Computed values

BaCu$_{2}$P$_{4}$ (0 1 0) (No. 70) (film thickness 12.6 Å) was studied in r²SCAN+SOC, where its computed energy band gap equals 0.00 eV.
Within HSE06, the (10-11) surface of RuCo6 (R-3) (8.3 Å film) is found to have a mean density of states in a window of roughly ±0.2 eV centred on E$_{F}$ of 0.264 states/eV per atom, a spin polarization ratio near the Fermi energy of -6.32 % and a max. atomic spin moment m$_{s}$ of 2.300 Bohr magnetons.
A neutral O vacancy (2-fold site) in SrSnP2O8 (P-3) (36-atom cell) was studied in r²SCANh, where its computed widest DOS gap near the Fermi level E$_{F}$ equals 5.285 eV and its computed E$_{LUMO}$ − E$_{HOMO}$ equals 5.285 eV. In experiments on undoped SrSnP2O8 (phase not stated), the optical gap is 3.76 eV (UV absorption edge, UV-Vis absorption).
Within PBEsol, Tl$_{3}$Sb$_{2}$AsTe$_{6}$ (No. 12) (remark: doubtful: it relaxed to a cell whose proportions differ from the given one's by over 8%) is found to have a heat of formation of -0.17 eV per atom.
Within PBEsol, Fe4RhNi3 (Pmma) is found to have a mean density of states in a window of roughly ±0.4 eV centred on E$_{F}$ of 1.141 states/eV per atom, a spin polarization ratio near the Fermi energy of -8.75 % and a max. atomic spin moment m$_{s}$ of 2.588 Bohr magnetons.
Within HISS, the (110) surface of LiYS2 (I41/amd) (9.5 Å film) (remark: doubtful: it includes the strain energy of another functional's geometry) is found to have a surface energy per unit area of 1.01 J/m2.
Hf$_{2}$Nb$_{3}$C$_{2}$N$_{3}$ (No. 12) was studied in PBEsol (remark: without LO-TO splitting), where its highest Γ-point phonon frequency equals 641 cm⁻¹.
Pt4SSe5Te2 (P3m1) was studied in HSEsol, where its mean density of states in a window of roughly ±0.4 eV centred on E$_{F}$ equals 0.226 states/eV per atom.
Within r²SCAN+D3(BJ), CaSn$_{2}$S$_{5}$ (No. 59) is found to have an orientationally averaged effective hole mass (harmonic average) of 0.832 m_0.
Within SG4, a neutral missing yttrium atom (next to 1 Ir and 5 Te) in Y$_{4}$IrTe$_{3}$ (No. 65) (32 atoms per supercell, pure elements as reference) (remark: doubtful: it includes the strain energy of another functional's geometry) is found to have a formation enthalpy of 2.36 eV.
Within HSE06, an iron-for-aluminum substitution (site 1 of 2) in D022 tantalum trialuminide (1 in every 27 substituted) is found to have a mean density of states in a window of roughly ±0.4 eV centred on E$_{F}$ of 0.164 states/eV per atom, a spin polarization ratio near the Fermi energy of -4.44 %, a net spin magnetisation per cell of 3.992 Bohr magnetons and a max. atomic spin moment m$_{s}$ of 3.438 Bohr magnetons.
A neutral Sc vacancy in Y4Sc2O9 (C2/m) (30-atom cell) was studied in r2SCAN, where its net spin magnetisation per cell equals 1 Bohr magnetons and its max. atomic spin moment m$_{s}$ equals 0.378 Bohr magnetons.
Within r²SCAN+D3(BJ), a niobium-for-magnesium substitution in antifluorite magnesium methanide (1 in every 32 substituted) (remark: doubtful: it includes the strain energy of another functional's geometry) is found to have a substitution energy E$_{sub}$ of 2.09 eV.
Within r2SCAN, a bromine-for-oxygen substitution (4-fold site) in Sr2PbO4-type cadmium orthostannate (1 in every 16 substituted) is found to have a substitution energy E$_{sub}$ of 3.46 eV.
Within HSE06, a sulfur-for-selenium substitution (next to 2 Sn and 1 V) in a sheet of VSnSe$_{4}$ (with 6.25% sulfur) is found to have a net spin magnetisation per cell of 5 Bohr magnetons and a max. atomic spin moment m$_{s}$ of 1.588 Bohr magnetons.
Within MACE-MPA-0 (machine-learned potential), Co substituting for Pd in Sc4Pd2AuIn (R-3m) (1 in 8) is found to have a substitution energy E$_{sub}$ of 1.33 eV.